{"compound": "Ba3Nb16O23", "space_group": "Cmmm", "method": "r2SCAN", "E_f [eV per atom]": -2.6}
{"compound": "Sc6Te2Se", "space_group": "No. 12", "method": "r2SCAN", "E_f [eV per atom]": -1.0}
{"compound": "X1-LSO", "method": "r2SCAN", "E_f [eV per atom]": -3.6}
{"compound": "CaPdAs", "space_group": "No. 62", "method": "r2SCAN", "E_f [eV per atom]": -1.1}
{"compound": "ZrxCr1−xO2 (x = 0.875)", "space_group": "No. 14", "system": "chemically disordered alloy", "method": "r2SCAN", "E_f [eV per atom]": -3.5}
{"compound": "(AsxSb1−x)2Te3 (x = 0.9)", "space_group": "No. 166", "system": "chemically disordered alloy", "method": "r²SCAN+rVV10", "E_f [eV per atom]": 0.0}
{"compound": "ScUS4", "space_group": "No. 12", "method": "r²SCAN+rVV10", "E_f [eV per atom]": -1.8}
{"compound": "Bi12Ge0.667Sn0.333O20", "space_group": "No. 197", "system": "chemically disordered alloy", "method": "r2SCAN", "E_f [eV per atom]": -1.4}